compound  symmetry  system  method  remark  surface energy [J/m2]
ScAlO3 perovskite  Pnma  (120) surface  r²SCAN  -  1.86
orthorhombic Ba3Cu(PF6)8  #38  (0 0 1) slab  r2SCAN+rVV10  may be polar  0.11
cubic Sc5Se2S6  #212  (1 1 1) slab  r2SCAN+rVV10  -  0.68
tetragonal K16Hg5Te8  #123  (1 1 8) slab  r2SCAN+rVV10  -  0.31
cubic Sr3NTe  #221  (1 0 0) slab  r²SCAN  -  0.19
rhombohedral LaCu3  #166  (10-14) slab  r2SCAN+rVV10  -  1.34
monoclinic BaW2O6  #12  (0 0 1) slab  r2SCAN+U  -  0.71
rhombohedral La3As5O12  #146  (4-3-11) slab  r²SCAN  -  0.58
monoclinic LiCa7Mg16F48  #3  (1 0 0) slab  r²SCAN  -  0.57
tetragonal Na2LaInPb4  #139  (1 1 4) slab  r2SCAN+rVV10  -  0.56
orthorhombic Zr4BN  #74  (1 0 1) slab  r²SCAN  -  1.93
tetragonal Mg4Ga2N  #141  (1 0 3) slab  r²SCAN  -  1.11
tetragonal Li2ZnSe2  #137  (2 0 3) slab  r2SCAN+rVV10  -  0.42
Cs2ZnSnS4  Fddd  (012) surface  r2SCAN+rVV10  -  0.24
MgBeC  P4/nmm  (001) surface  r2SCAN+rVV10  -  1.14
rhombohedral Cd4TaNb3O14  #166  (11-20) slab  r²SCAN  -  1.85
BaIn4O7  Cmcm  (112) surface  r²SCAN  may be polar  1.06
cubic Cs8Ta5V3N16  #215  (1 1 0) slab  r²SCAN  -  1.74
tetragonal Zr30Ag5In12Ga  #97  (1 1 2) slab  PBEsol  -  1.66
orthorhombic La3InSe6  #36  (1 1 0) slab  r2SCAN+rVV10  -  0.60
rhombohedral Zr3Ir4  #148  (4-3-11) slab  r²SCAN  -  2.02
tetragonal BaZr2Ru3PtAl2  #129  (0 0 1) slab  r²SCAN  -  0.19
tetragonal ordered GaSb0.5P0.5  #122  (2 1 1) slab  r²SCAN  -  0.74
tetragonal Pt8Cu  #139  (2 1 1) slab  r²SCAN  -  1.93
orthorhombic WNiPt  #44  (0 0 1) slab, treated as non-magnetic  r²SCAN  -  2.77
LaC6N9  Cmcm  (021) surface  r²SCAN  -  0.11
orthorhombic CuBe2GaTe4  #31  (1 1 0) slab  r2SCAN+rVV10  -  0.44
hexagonal Hf2Al  #194  (11-20) slab  r²SCAN  -  1.92
orthorhombic TiNiSi  Pnma  (112) surface, no spin  r²SCAN  -  2.37
rhombohedral Zr2Re3Os  #148  (01-12) slab  r²SCAN  -  2.93
B2 LiPd  -  (1 1 0) slab  r²SCAN  -  1.10
cubic ZrAl2 (zirconium dialuminide)  #227  (3 3 1) slab  r²SCAN  -  1.89